* Al$_{4}$IrSrSi$_{2}$ (P4/mmm, No. 123): DFT-PBEsol (remark: without LO-TO splitting) highest Γ-point phonon frequency 429 1/cm
* Zn$_{2}$Pt$_{2}$IrNiTa$_{2}$ (C222, No. 21), (001) plane strained biaxially by +1.6%: DFT-HSE06 (remark: without LO-TO splitting) highest Γ-point phonon frequency 230 1/cm
* scandium orthoniobate (ScNbO$_{4}$) (Cmc2$_{1}$, No. 36), (001) plane strained biaxially by +2.4%, remaining dimensions unchanged: PET-MAD-S 1.6 (machine-learned potential) (remark: without LO-TO splitting) highest Γ-point phonon frequency 904 1/cm
* NaLaOTe (P4/nmm, No. 129): r2SCAN+D3(BJ)-ATM (remark: without LO-TO splitting) highest Γ-point phonon frequency 430 1/cm
* Al$_{2}$BAs$_{3}$ (I$\bar{4}$m2, No. 119), (001) plane strained biaxially by -0.75%: DFT-r2SCAN (remark: without LO-TO splitting) highest Γ-point phonon frequency 595 1/cm
* Sb2S2Te (C2/m): rev-vdW-DF2 (remark: without LO-TO splitting) highest Γ-point phonon frequency 254 1/cm
* ordered Ga$_{0.5}$In$_{0.5}$As$_{0.5}$Sb$_{0.5}$ (P3m1, No. 156): DFT-r2SCAN (remark: without LO-TO splitting) highest Γ-point phonon frequency 254 1/cm
* MoGe (P213): DFT-r2SCAN (remark: without LO-TO splitting) highest Γ-point phonon frequency 303 1/cm
* In$_{3}$Hg$_{2}$Au$_{3}$Te$_{8}$ (P$\bar{4}$, No. 81), in the Ag$_{3}$Hg$_{2}$In$_{3}$Te$_{8}$ lattice: SevenNet-l3i5 (machine-learned potential) (remark: without LO-TO splitting) highest Γ-point phonon frequency 150 1/cm
* Ga$_{2}$Ba$_{3}$O$_{6}$ (I4/mmm, No. 139): PET-MAD-S 1.6 (machine-learned potential) (remark: without LO-TO splitting) highest Γ-point phonon frequency 605 1/cm
* wurtzite CdSe (P63mc), at 4 GPa: DFT-PBEsol (remark: without LO-TO splitting) highest Γ-point phonon frequency 207 1/cm
* NbTa$_{2}$ (P4/nmm, No. 129): PET-OMat-S (machine-learned potential) (remark: without LO-TO splitting) highest Γ-point phonon frequency 188 1/cm
* ordered SnSi$_{1.5}$Ge$_{0.5}$C$_{2}$ (P3m1, No. 156), -0.5% [11$\bar{2}$0] uniaxial strain: DFT-r2SCAN (remark: without LO-TO splitting) highest Γ-point phonon frequency 820 1/cm
* ordered CaIn$_{1.5}$Ga$_{0.5}$Te$_{4}$ (Pm, No. 6), (010) plane strained biaxially by +2.4%: PET-OMat-S (machine-learned potential) (remark: without LO-TO splitting) highest Γ-point phonon frequency 198 1/cm
* MgAs$_{2}$O$_{6}$ (C2/m, No. 12): DFT-r2SCAN (remark: without LO-TO splitting) highest Γ-point phonon frequency 969 1/cm
* LiNbO3-type ZnSnO3 (R3c): DFT-r2SCAN (remark: without LO-TO splitting) highest Γ-point phonon frequency 701 1/cm
* V$_{6}$CN$_{2}$ (P$\bar{3}$1m, No. 162): SevenNet-0 (machine-learned potential) (remark: without LO-TO splitting) highest Γ-point phonon frequency 579 1/cm
* K$_{2}$GeH$_{6}$ (P$\bar{3}$m1, No. 164), in the K$_{2}$SiH$_{6}$ lattice: DFT-PBEsol (remark: without LO-TO splitting) highest Γ-point phonon frequency 1656 1/cm
* Cs2Pb2O3 (R-3m): MACE-MPA-0 (machine-learned potential) (remark: without LO-TO splitting) highest Γ-point phonon frequency 590 1/cm
* GaSrBa (F$\bar{4}$3m, No. 216): AM05 (remark: without LO-TO splitting) highest Γ-point phonon frequency 101 1/cm
* ZnCa$_{2}$O$_{3}$ (Cmc2$_{1}$, No. 36): rigid-ion Morse (force field) (remark: without LO-TO splitting) highest Γ-point phonon frequency 605 1/cm
* ordered In$_{0.5}$Al$_{0.5}$Te (Pnma, No. 62): DFT-PBEsol (remark: without LO-TO splitting) highest Γ-point phonon frequency 345 1/cm
* ordered Hg$_{0.2}$Zn$_{0.8}$Te (R3m, No. 160), under 1.5 GPa pressure: DFT-r2SCAN (remark: without LO-TO splitting) highest Γ-point phonon frequency 202 1/cm
* GaB$_{4}$As$_{3}$PSb (P1, No. 1), -2.4% [100] uniaxial strain: DFT-r2SCAN (remark: without LO-TO splitting) highest Γ-point phonon frequency 703 1/cm
* GaAl$_{3}$As$_{3}$Bi (Pmm2, No. 25): DFT-r2SCAN (remark: without LO-TO splitting) highest Γ-point phonon frequency 369 1/cm
* Pt$_{5}$Mn (Cmmm, No. 65): DFT-r2SCAN (remark: without LO-TO splitting) highest Γ-point phonon frequency 215 1/cm
* SnCu$_{2}$SSe$_{2}$ (Cmc2$_{1}$, No. 36): DFT-PBEsol (remark: without LO-TO splitting) highest Γ-point phonon frequency 286 1/cm
* ordered CuSn$_{0.5}$Ge$_{0.5}$P$_{2}$ (I$\bar{4}$, No. 82): PET-OMAD-S (machine-learned potential) (remark: without LO-TO splitting) highest Γ-point phonon frequency 349 1/cm
* dicobalt diphosphate (Co$_{2}$P$_{2}$O$_{7}$) (C2/m, No. 12): PET-OMat-S (machine-learned potential) (remark: without LO-TO splitting) highest Γ-point phonon frequency 1083 1/cm
* GaAl3AsBi3 (P3m1), on the lattice of GaAl3AsSb3: DFT-r2SCAN (remark: without LO-TO splitting) highest Γ-point phonon frequency 371 1/cm
* BiK$_{2}$LiBr$_{6}$ (R$\bar{3}$, No. 148), in the LiK$_{2}$BiCl$_{6}$ lattice: WC (remark: without LO-TO splitting) highest Γ-point phonon frequency 336 1/cm
* Bi$_{2}$LaO$_{4}$Br (P4/mmm, No. 123), -0.8% [100] uniaxial strain: r2SCAN+D3(BJ)-ATM (remark: without LO-TO splitting) highest Γ-point phonon frequency 518 1/cm